Computed values

r2SCAN+rVV10 predicts that monoclinic HgS3Sn (space group P2_1/m) has a bulk modulus of 43 GPa.
r2SCAN gives a (10-1)-oriented surface of triclinic Na6O24ScSi6Ta3 (space group P1) a surface energy of 1.08 J/m².
r2SCAN+rVV10 gives a (013)-oriented surface of orthorhombic GaIn2Na (space group Pnma) a surface energy of 0.63 J/m².
r2SCAN+rVV10 gives Ba5Nb4O15 (space group P-3m1) a net magnetic moment of 0.00 μB per atom.
r2SCAN gives CaP (space group P-62m) an electronic permittivity by r2SCAN of 7.27.
rev-vdW-DF2 predicts that PtSbTe (space group P213) has a net magnetic moment of 0.00 μB per atom.
r2SCAN gives a (111)-oriented surface of orthorhombic Al2B2Mn3 (space group Cmmm) a surface energy of 1.83 J/m².
r2SCAN predicts that PdAs2O6 (space group P-31m) has a volume of 10.6 Å³ per atom.
r2SCAN gives the (010) surface of Ti3Sn7O20 (space group Cmmm) a surface energy of 1.05 J/m².
r2SCAN+U+rVV10 gives triclinic Fe7O18Ti5 (space group P1) a calculated least direct gap of 0.91 eV.
r2SCAN gives orthorhombic AlN2Y (space group Pna2_1) a shear modulus of 57 GPa and a Young's modulus of 153 GPa.
r2SCAN with the coupling to phonons predicts that orthorhombic BPd3 (space group Pnma) has a Sommerfeld coefficient γ in r2SCAN, with any correction for spin-orbit coupling of 4.22 mJ/(mol K²).
r2SCAN+rVV10 gives tetragonal Al2BaTe4 (space group P4/nbm) a formation energy of -1.06 eV per atom.
r2SCAN predicts that tetragonal IrZr4 (space group I4/m) has a calculated band gap of 0.00 eV.
r2SCAN predicts that 2H-CuO2Y has a bulk modulus of 128 GPa.
r2SCAN predicts that tetragonal Mg4Rh2Th (space group P4_2/mnm) has a formation energy of -0.51 eV per atom.
Boltzmann equation in r2SCAN predicts that Ca3GdTe4 (space group R-3m) (temperature: 300) (remark: without scattering by electrons or spins; metallic, and in good metals electrons carry most of the heat; the lattice part leaves out scattering by electrons, so may be too high) has a mean lattice thermal conductivity in r2SCAN at 300 K of 4.4 W/(m K), a lattice thermal conductivity in its worst direction at 300 K by the Boltzmann equation in r2SCAN of 3.88 W/(m K) and a ratio of the best direction's lattice thermal conductivity to the worst's at 300 K by the Boltzmann equation in r2SCAN of 1.20.
anisotropic Eliashberg theory in r2SCAN predicts that orthorhombic Au2Ba6Pd (space group Pnnm) has a superconducting temperature by anisotropic Eliashberg theory in r2SCAN of 0.0 K.
r2SCAN predicts that tetragonal InPa (space group P4/mmm) has a calculated band gap of 0.00 eV.
HSE06 gives tetragonal Ba5Bi3O (space group I4/mcm) a calculated band gap of 0.45 eV.
r2SCAN predicts that tetragonal CTiV2 (space group P4/nmm) has a bulk modulus of 188 GPa.
r2SCAN predicts that monoclinic As2BaO8Zn2 (space group P2_1/c) has a free path beyond which half of the heat is carried at 300 K by the Boltzmann equation in r2SCAN of 23.3 nm and a share of the heat-carrying phonons' scattering that is by four-phonon collisions at 300 K by the Boltzmann equation in r2SCAN of 34.0 %.
r2SCAN+rVV10 gives orthorhombic Ag6Sn5Sr3 (space group Immm) a shear modulus of 26 GPa and a Young's modulus of 69 GPa.
r2SCAN+rVV10 predicts that PbFCl-type OSZr has a calculated least direct gap of 1.14 eV.
r2SCAN predicts that orthorhombic Ga2O5Si (space group Pnnm) has a free path beyond which half of the heat is carried at 300 K by the Boltzmann equation in r2SCAN of 52.9 nm, a mean lattice thermal conductivity with one isotope of each element at 300 K by the Boltzmann equation in r2SCAN of 5.38 W/(m K) and a share of the heat-carrying phonons' scattering that is by four-phonon collisions at 300 K by the Boltzmann equation in r2SCAN of 12.9 %.
r2SCAN gives HgBeS2 (space group I-42d) a net magnetic moment of 0.00 μB per atom.
r2SCAN+rVV10 gives MgP2 (space group C2/m) a lowest plasma frequency of any direction of 0.68 eV, a highest plasma frequency of any direction of 6.39 eV, a plasma frequency along a of 3.49 eV, a plasma frequency along b of 6.39 eV, a plasma frequency along c of 0.73 eV and a root-mean-square Fermi velocity of 7.61 10⁵ m/s.
r2SCAN+U predicts that rhombohedral MnO6Ti2Zn (space group R3) has a bulk modulus of 184 GPa.
r2SCAN predicts that orthorhombic Ge5Ti6 (space group Ibam) has a calculated band gap of 0.00 eV.
an index that was given by hand predicts that tetragonal GdO4Pd2 (space group I4_1/a) (gap: HSE06) (remark: with an index that was given by hand) has a mask's difference in best focus between two pitches of 8.6 nm, a thickness for an optical density of 3 at 193 nm of 178 nm, a contrast of the mask's dense lines of 99.8 %, a film's refractive index n at 193 nm of 1.50 and a film's extinction coefficient k at 193 nm of 0.60.
r2SCANh gives orthorhombic AlCuSSe (space group I2_12_12_1) a net magnetic moment of 0.00 μB per atom.
r2SCAN+rVV10 gives a (0001)-oriented surface of rhombohedral InSiTe3 (space group R-3) an ionization potential of 5.52 eV.